Computed values

With HSE06, we obtain for tetragonal BaNiSn3 (I4mm) a density of states N(E) averaged over approximately EF ± 0.2 eV of 0.311 states/eV per atom.
Calculations on Y2AuCu3 (P4mm) with PBEsol yield a density of states N(E) averaged over approximately EF ± 0.2 eV of 0.399 states/eV per atom, a polarization-averaged intraband plasma energy of 4.249 eV, a ħω_p,ab of 4.666 eV, a ħω_p,c of 3.256 eV, a ρ × λ (directional average) of 16.16 10⁻¹⁶ Ω m² and a ρλ figure of merit for basal-plane transport of 13.68 10⁻¹⁶ Ω m².